Calculated properties

crystal & space group & method & fixed-lattice temperature coefficient of the bandgap dE_g/dT around 300 K using r2SCAN phonons [meV/K] \\
\hline
ordered Rb$_{0.5}$Li$_{0.5}$O & C2/m & r2SCAN & -1.377 \\